DFT results

HfMoN2(11-20) (P-6m2, no. 187), film 3.6 angstroms in thickness; DFT-PBE; WF 3.17 eV
TaGe2 (tantalum digermanide), (0001)-cut slab, about 9 Å thick, with arsenic in place of the outermost germanium; DFT-PBE; WF 4.51 eV
ordered NiGe0.5Si0.5(001) (P21/m, no. 11), film 11.3 angstroms in thickness; DFT-r2SCAN; WF 4.58 eV
α-aluminum(001), film 6.0 angstroms in thickness; DFT-PBEsol; WF 4.48 eV; vs experimental value: work function 4.41 eV (fcc, (001) face)
CaF2-type platinum dialuminide(110), film 10.4 angstroms in thickness; DFT-PBE; WF 4.47 eV
tetragonal tungsten disilicide(100) (I4/mmm, no. 139), film 4.8 angstroms in thickness; optB88-vdW; WF 4.92 eV; vs experimental value: WSi2 (I4/mmm): work function 4.7 eV (approximate mid-value of reported values)
CoCu2(11-20) (P-3m1, no. 164), film 3.7 angstroms in thickness; DFT-PBEsol; WF 4.56 eV
ZrN (zirconium nitride) (P63/mmc, no. 194), (10-10) slab, film 5.5 angstroms in thickness; optB86b-vdW; WF 3.70 eV; vs experimental value: ZrN (Fm-3m): work function 3.9 eV